Simulation summary

compound	symmetry	case	functional	remark	result
Rb2Cu2TiS4	P42/mcm	Zr substituting for Ti, 1 in 4	r2SCAN+rVV10	-	substitutional energy 0.10 eV
tetragonal AgHg2AlSe4	I-42m	(100)-oriented surface, thickness t = 12.0 Å	PET-OMat-S (machine-learned potential)	-	γ_surf 0.22 J m-2
orthorhombic Y8Bi2TeS5	Immm	-	SevenNet-0 (machine-learned potential)	-	formation energy per atom -1.58 eV atom⁻¹
Cd2SnSiP4	I-4	-	DFT (PBEsol)	-	average volume per atom 22.9 A^3/atom
monoclinic Pt3Ge	C2/m	-	r2SCAN meta-GGA	-	a-axis length 7.869 Å; b 7.902 Å; lattice constant c 5.483 Å; mass per unit volume 17.75 g/cm³; average nearest-neighbor distance ⟨d_NN⟩ 2.482 Å; average distance d_avg from Ge to the 6 nearest atoms 2.524 Å
AuAg2Sn	P4/mmm	In substituting for Ag, 1 in 16	r2SCAN meta-GGA	-	a-axis length 4.183 Å; lattice constant c 4.371 Å; average distance from the dopant site to its 12 nearest neighbors 3.048 Å; atomic volume change ΔΩ/Ω_0 1.217 %
UAsS	P4/nmm	(100) surface, 3.8 Å film	DFT (PBEsol)	-	electron work function 4.98 eV
Ta2Nb5	C2/m	neutral Ta vacancy, 28-atom cell, Nb-rich	mBEEF	doubtful: it includes the strain energy of another functional's geometry	E_form 3.16 eV